Calculated properties

MgZn3Se4 (space group P-43m), Co on Mg's site, an ordered alloy
functional: DD-RSH-CAM
remark: this method missed its lab check
single stable charge state of the dopant: 0.00 e

MnCl2(10-14), reaction Mn* + 2 Cl* + CF3COOH(g) → Mn vacancy + MnCl(CF3COO)(g) + HCl(g) at a top Mn atom (originally bonded to 5 Cl), surface area of 1.58 nm² per cell
functional: RPBE//r2SCAN+rVV10
remark: r2SCAN+rVV10 missed its lab check on which materials etch
overall reaction energy, normalised to the number of atoms removed: 1.40 eV

gaseous MoF5(hmds)⁺, doublet, cation of: (bis(trimethylsilyl)amido)pentafluoromolybdenum
functional: ωB97X-D3(BJ)
remark: the ion is at best metastable
q_Hirshfeld(Mo): 1.17 e
Hirshfeld net atomic charge on each fluorine: -0.14 e
HPA charge on N(SiMe₃)₂: 0.52 e
Hirshfeld spin population on the Mo atom: 0.03
Hirshfeld spin population ρ_spin of each F: -0.01
Hirshfeld spin population on the bis(trimethylsilyl)amido ligand: 0.91

diffusion of the pair of substitutional C and a vacancy on Si sites along the (110) twin boundary in MnP-type NiSi
functional: RPBE
remark: not checked against measurements
energy change on moving the defect from bulk NiSi to the boundary (negative if energetically favourable): -1.53 eV

cleavage of AlHBr2* into AlBr2* + H* on a D0₂₃ ZrAl3(110) slab terminated by Al
functional: RPBE//rev-vdW-DF2
remark: this method puts whole depositions too far uphill
ΔrE for separately adsorbed species: 0.12 eV

anatase TiO2 (space group I41/amd), N on O's site, net spin 2 μB at charge +3 and 1 μB at charge +2, in a metastable form at charge +2
functional: r2SCAN meta-GGA
remark: one charge is never the lowest (negative U)
mass-weighted displacement ΔQ between charge states +3 and +2: 2.39 amu^½ Å
largest atomic displacement between the +3 and +2 charge states: 0.32 Å

MgO (space group Fm-3m), Ga on Mg's site next to N on O's site, charge +1, spin 1/2, about C2v symmetry, nucleus: O with 6 Mg at 2.10 to 2.14 Å, 2.92 Å from the atom with the most spin, mean of 2 alike
functional: PBEsol on HSE06 geometries
isotropic part of the ¹⁷O hyperfine tensor: -7.64 MHz
¹⁷O anisotropic HFCC A_aniso (A∥ = A_iso + 2A_aniso): -11.4 MHz
quadrupolar coupling constant χ of oxygen-17: -1.24 MHz
site spin magnetisation (Voronoi-cell integration): 0.071 electrons

4H-SiC, Ga substituting for Si, 4H polytype, charge 0, spin 1/2, on the hexagonal site of Si, about C1 symmetry, nucleus: C with 4 Si at 1.89 to 1.90 Å, 6.27 Å from the atom with the most spin
functional: HSE06 hybrid DFT
smallest-magnitude principal component of the carbon-13 HFC tensor: -1.57 MHz
¹³C hyperfine tensor eigenvalue with the second-largest absolute value: -1.65 MHz
largest-magnitude principal component of the carbon-13 HFC tensor: 21.0 MHz
core contribution to A_iso(¹³C): -8.67 MHz

diamond (110) face with all other surface sites capped by H atoms, reaction H(g) + CH3* → CH2* + H2(g) (abstraction by a radical) at a surface C atom, C-H at a neighbouring site, 1.07 nm² periodic surface cell
functional: transition-state theory on ωB97M-V//r2SCAN+rVV10 with a CCSD(T) cluster correction
remark: r2SCAN+rVV10 missed its lab check on barriers
log10 of the reaction rate per free site in s⁻¹ from the gas at 1 Torr and 700 °C: 3.3
log10 of the reaction rate per free site in s⁻¹ from the gas at 1 Torr and 900 °C: 3.6
log10 of the reaction rate per free site in s⁻¹ from the gas at 1 Torr and 1100 °C: 3.8

loss of one O atom from adsorbed O3 to the Ru(10-15) surface, leaving O2* and O*, at an oxygen precoverage of 8.9 atoms per nm², in-plane cell area 1.35 nm²
functional: harmonic transition-state theory on rev-vdW-DF2
remark: this method missed its lab check on clean surfaces' barriers; the layer rearranges into a higher form than its reference, and a lower one may exist; the search may have missed a lower arrangement of the layer; the barrier may be far too high, as the top wasn't joined to the reactant; any barrier to entering the layer is left out; no saddle, as the path falls straight to the products
log10 of the reactive sticking probability at 300 °C, assuming no blocking by the layer: 0.0

F on O's site in amorphous In-Zn oxide (In:Zn = 1:5)
functional: r2SCAN meta-GGA
remark: a learned potential made the glass; not checked against measurements; the sites that gave a value needn't be typical; some of the neutral vacancies are shallow in r2SCAN, and may ionise in a larger cell
standard deviation over sites of the Fermi level, counted upwards from the conduction band minimum, at which the ion takes two electrons and parts into a neutral O vacancy and a distant ion (charge +1): 0.23 eV

holmium-doped tetragonal Hf0.5Zr0.5O2 (space group P42/nmc) with Ho on 18.8% of its cation sites and compensating vacancies on 4.69% of its O sites, zero stress, one Hf13Zr13Ho6O61 special quasirandom structure (SQS)
functional: r2SCAN+rVV10
remark: this method missed its lab check; the polar phase is strongly distorted; a more distorted form of the stress-free polar phase is lower; the tetragonal cell is distorted, and is tetragonal only on average; nearer to cubic than to tetragonal
energy difference from the polar Pca2_1 phase, E − E(Pca2_1): -71.3 meV per formula unit

ligand redistribution GaH2F(g) + SiH4(g) → GaH3(g) + SiH3F(g)
functional: transition-state theory with Eckart tunneling on PBE0-D3(BJ)//ωB97X-D3(BJ)
remark: not checked against measurements
common logarithm of the high-pressure limiting rate coefficient in cm³ molecule⁻¹ s⁻¹ at 100 °C: -15.7
common logarithm of the high-pressure limiting rate coefficient in cm³ molecule⁻¹ s⁻¹ at 200 °C: -15.1
common logarithm of the high-pressure limiting rate coefficient in cm³ molecule⁻¹ s⁻¹ at 300 °C: -14.6
common logarithm of the high-pressure limiting rate coefficient in cm³ molecule⁻¹ s⁻¹ at 400 °C: -14.3

2L ZnCl2 (CdI2-type) in antiparallel AbC AcB stacking, sites labeled bottom to top, uppercase for anions and lowercase for cations
functional: rev-vdW-DF2 with spin-orbit coupling
remark: not checked against measurements
ΔV (electrostatic potential averaged over atomic sites, top layer − bottom layer): 1.9 mV

amorphous Al2O3 on amorphous SiO2, O atom (bonded to 3 Al at 1.73 to 1.88 Å; 3.7 Å from the defect's centre; 5.4 Å into the amorphous Al2O3 from the other interface) at an O vacancy (charge 0; 4.4 Å into the amorphous Al2O3 from the interface) in a stack
functional: r2SCAN ΔSCF on HSE06 geometries
remark: atoms' shifts narrowly missed their lab check; one small model of the interface; includes a wider rearrangement of the stack; atoms move off their sites
O 1s core-level shift with respect to the mean binding energy in the interior of a-Al2O3 without the defect: -0.39 eV

the reaction Ta(CH3OH)(CH3O)3N* → Ta(CH3O)3N* + CH3OH* on N-terminated ε-TaN(10-11)
functional: RPBE//rev-vdW-DF2
remark: the top lies below the separated reactants or products
reaction barrier measured from the adsorbed reactant: -0.05 eV

AlIr (space group Pm-3m), Br interstitial, lowest-energy site, Br referenced to HBr with H2 as by-product
functional: RPBE on rescaled r2SCAN geometries
remark: not checked against measurements; the real crystal is probably full of vacancies, unlike this ideal one; the small cell strains the interstitial, raising its energy
E_sol (no ZPE): 10.67 eV
energy of solution corrected for zero-point vibrations using r2SCAN frequencies: 10.69 eV

surface reaction SiI3CH3* → CH3* + SiI3* on tetragonal MoSi2(110) (Mo/Si termination)
functional: harmonic transition-state theory on optB88-vdW//rev-vdW-DF2
remark: the same calculation in rev-vdW-DF2 missed its lab check on barriers; a much lower path may exist
log10 kf(200 °C) in s⁻¹: -5.7
log10 kf(300 °C) in s⁻¹: -2.3
log10 kf(400 °C) in s⁻¹: 0.1
log10 of the reverse reaction rate per site in s⁻¹ at unit coverages and 300 °C: 0.8
log10 of the reactive sticking coefficient at 300 °C: 0.0

ordered Ga0.125Al0.875N (space group Cm), Ba substituting for Al, chemically ordered alloy, 2a site, 4 N neighbors, mean bond length 1.90 Å
functional: r2SCAN with HSE06 band edges
remark: a further charge may be stable; this method missed its lab check
maximum stable charge state, q_max: 0.00 e
lowest thermodynamically stable charge state: -1 e

reaction Ti(N(CH3)2)2Cl2* + Si* → Ti(N(CH3)2)2Cl* + SiCl* on Si/Ti-terminated C54-TiSi2(131) (axes a < b < c)
functional: r2SCAN+rVV10//rev-vdW-DF2
remark: the same calculation in rev-vdW-DF2 missed its lab check; the saddle has no imaginary mode on a rigid slab; the barrier may be too low, as DFT didn't follow the whole path
ETS − EIS, with the reactants adsorbed separately as the initial state: 1.44 eV

hydroxylated wurtzite ZnO(0001) (5.6 bridging OH/nm²), surface O atom (bonded to H and Zn, and to Si of the adsorbate; donating an H bond to O; 0.6 Å above the adsorbate-free surface's top heavy atom) beside intact adsorbed SiHCl3, θ = 0.92 nm⁻²
functional: r2SCAN ΔSCF on r2SCAN+rVV10 geometries
remark: its lab check passed, but had no case like this; the slab has an unscreened polarization field; the slab's own field lowers the top's lines by roughly 0.2 eV against the substrate's; at best metastable, as a reacted form is lower; a bond of the surface opens
BE(O 1s) relative to E_vac of the surface prior to adsorption (single-line experimental calibration): 535.17 eV
O 1s relative binding energy (substrate line set to zero): 1.89 eV
initial-state part of BE(O 1s) − BE(substrate O 1s): 0.71 eV

polar orthorhombic (Pca21) HfO2 with Ba on 3.12% of the cation sites and Nb on 6.25% of the cation sites, stress-free, one quasi-random Hf29Nb2BaO64 cell, uniform polarization reversal with the polar and spacer layers swapping roles
functional: GGA-PBEsol
remark: not checked against measurements
E_reversed − E_initial (dopants fixed in place): -1.0 meV per formula unit
Ps along c (ΔP/2): 54.2 μC/cm²

TiSi2O6 glass, one CO molecule
functional: transition-state theory on rev-vdW-DF2 on r2SCAN+rVV10 geometries
remark: not checked against measurements; a learned potential made the glass; uncertain by an order of magnitude or more; a real film may be far more permeable
log10 P (P in mol m⁻¹ s⁻¹ Pa⁻¹, dilute gas, 25 °C, median of 5 cells): -34.8
log10 P (P in mol m⁻¹ s⁻¹ Pa⁻¹, dilute gas, 200 °C, median of 5 cells): -27.8
log10 P (P in mol m⁻¹ s⁻¹ Pa⁻¹, dilute gas, 400 °C, median of 5 cells): -24.1
log10 P (P in mol m⁻¹ s⁻¹ Pa⁻¹, dilute gas, 900 °C, median of 5 cells): -20.3

polar orthorhombic (Pca21) HfO2 with Ho on 12.5% of the cation sites and compensating vacancies on 3.12% of the O sites, stress-free, one quasi-random Hf28Ho4O62 cell
functional: GGA-PBEsol
orientationally averaged static dielectric constant, clamped cell: 23.5
low-frequency dielectric constant along [100], the long axis, at constant strain: 20.3
strain-clamped static dielectric constant εbb: 23.8
static dielectric constant along the polar c axis at fixed strain: 26.4